Computed values

coincidence interface of Mo(110) with two sheets of graphene, near-coincidence match of 16:22 surface cells, in-plane rotation 6.2°, misfit accommodated by straining graphene -0.1% and -2.6% by r2SCAN+rVV10 (remark: an idealized interface; a lower structure may exist; its dispersion energy is unsure) → lowest formation energy of an interfacial Mo vacancy (against bulk Mo) 0.64 eV, lowest formation energy of an interfacial Mo interstitial (against bulk Mo) 3.99 eV